Computed values

Crystal, Symmetry, Theory, Cell volume per atom [Å^3/atom]
Co2 Pd1 Pt1, P-1, PET-OMat-S (machine-learned potential), 13.4
fergusonite LuNbO4, C2/c, MACE-MPA-0 (machine-learned potential), 12.2